{"formula": "SiO2 on Si0.75Ge0.25(001) strained to Si", "case": "Si dangling bond (backed by two Si and one Ge, a centre of the Pb family) near the interface, 0.9 Å into the Si0.75Ge0.25 from interface 1, total charge +1, reaction: Si-H + H in a bond of the channel → bare Si + H2", "xc": "r2SCAN + harmonic transition-state theory", "remark": "one path at one site in one model; a lower spin state wasn't relaxed; only H's modes are counted; no tunnelling; the same calculation in HSE06 missed its lab check", "kH/kD for the reverse reaction at 125 °C": 2.6, "kH/kD for the reverse reaction at 400 °C": 2.2}
{"formula": "normal O site near the interface of an amorphous SiO₂ film on amorphous InGaZnO₄ (model 2)", "case": "6.4 Å into the amorphous InGaZnO4 from interface 2, total charge +1, reaction: O-H → H on another O, sought towards the channel's middle", "xc": "r2SCAN + harmonic transition-state theory", "remark": "one path at one site in one model; may include a change elsewhere in the stack; the products have a lower arrangement; only H's modes are counted; no tunnelling; not checked against measurements", "kH/kD for the reverse reaction at 125 °C": 3.4, "kH/kD for the reverse reaction at 400 °C": 2.2}